DFT results

delafossite PdCoO₂, Nb(Co) center, 25% Nb substitution
functional: BEEF-vdW
spin polarisation near the Fermi level: 11.09 %
net spin moment of the cell: 1.575 μB
largest spin moment on one atom: 0.206 μB

PtTe5 (space group P2/m), (100) surface, 10.2 Å film
functional: PBEsol
work function: 4.68 eV

YPd₂Sn (space group P6₃/mmc)
functional: optB86b-vdW
density of states within about 0.2 eV of the Fermi level: 0.492 states/eV per atom

Hf₃Rh₃Ni₂B (space group P6̄2m)
functional: PBEsol
density of states within about 0.4 eV of the Fermi level: 0.454 states/eV per atom

Li₂ThTl₂S₄ (space group C2/m), Bi(S) center (next to 1 Li), 1/16 substitution
functional: GAM
remark: doubtful: it includes the strain energy of another functional's geometry
substitution energy: 3.44 eV

ordered Ga₀.₅Al₀.₅P₀.₂₅Sb₀.₂₅As₀.₅ (space group Pm)
functional: HSE06
volume: 23.7 Å³/atom

TaNb₄Ti₂C₇ (space group R3̄m)
functional: r2SCAN
energy of formation: -0.81 eV/atom

CsCuCdSeS (space group C2/m)
functional: r2SCAN
volume: 28.8 Å³/atom